Calculated properties

## Ru(0001), with a full layer of H in fcc hollows, Cl atom (in ClF; bonded to F, and to Ru of the surface) of reacted ClF3 (split into ClF2 (on Ru) and F (on Ru)), coverage 0.99 per nm²
PBEsol ΔSCF on r2SCAN+rVV10 geometries results
remark: not checked against measurements; other products may be lower
ΔBE(Cl 2p3/2) vs. Cl bonded to 3 F in gas-phase ClF3, after adding the work function Φ of the adsorbate-free surface: -8.26 eV

## IrAl in Pm-3m, No. 221, unsupported 0.85-nm-thick nanosheet with (110) faces, made, 4 atomic layers thick, [1-10] transport direction, T = 300 K
DFT-r2SCAN results
remark: not checked against measurements
G_ball/W: 6.35 G₀/nm
Sharvin conductance per unit area: 0.581 ×10¹⁵ S/m²
per-area ballistic conductance ratio (G/A)/(G/A)_bulk: 1.90
ratio of electrical conductivity to that of the bulk for a common constant relaxation time: 1.56

## gaseous SnHEt2, name: diethylhydridotin
ωB97M-V without VV10//ωB97X-D3(BJ) results
remark: not checked against measurements
rotationally averaged electronic polarisability in the static limit: 14.6 Å^3

## bare TiN(100), reaction SiMe3(NMe2) → C5H14NSi* + H* (by C-H scission, with the H going to the surface's N; SiMe3(NMe2) = (dimethylamino)trimethylsilane), 1.16 nm² cell, gas at 10 Pa
transition-state theory on rev-vdW-DF2//r2SCAN+rVV10 results
remark: this method missed its lab check on sticking probabilities; with estimated vibrations
log10 k_fwd (k_fwd in s⁻¹, adsorbed reactant) at 250 °C: 3.1

## reaction CpH* → (Cp)* + H* on Mo/N-terminated β-Mo2N(001)
harmonic transition-state theory on rev-vdW-DF2 results
remark: this method missed its lab check on barriers
log10(kf/s⁻¹) at 200 °C: 2.7
log10(kf/s⁻¹) at 300 °C: 4.7
log10(kf/s⁻¹) at 400 °C: 6.1
log10 of the site-normalized backward rate constant in s⁻¹ at unit coverages, 300 °C: 3.3
log10 of the reactive sticking probability at 300 °C: 0.0

## polar orthorhombic (Pca21) Hf0.5Zr0.5O2, (111) film at -1% biaxial strain, one quasi-random Hf16Zr16O64 cell, uniform polarization reversal with oxygen crossing the cation planes, through Pbcm
DFT (LDA) results
remark: the same calculation in r2SCAN+rVV10 missed its lab check; real films switch at far lower fields
Ec (intrinsic, max. path slope, forward): 16.1 MV/cm
intrinsic coercive field for backward switching, from the steepest slope of the energy path: 16.2 MV/cm

## bare Mo(110), ordered monolayer of the thiol C12H23F3S (R-SH → RS* + ½ H2, R = 12,12,12-trifluorododecyl), 3.58 molecules per nm², 1 per cell
optB88-vdW on rev-vdW-DF2 geometries results
remark: not checked against measurements
grafting energy per molecule from the vapour onto the ungrafted surface (favourable when negative): -3.82 eV

## interstitial hydrogen in amorphous indium gallium zinc oxide (In:Ga:Zn = 3:2:1), realization no. 1 of the 174-atom cell, electron chemical potential at the CBM, atomic reference ½H2
DD-PBE0 results
remark: a learned potential made the glass; not checked against measurements; includes a lasting rearrangement of the glass
minimum E_form over sites (q = -1, hydroxyl next to 2 trapped electrons): -0.42 eV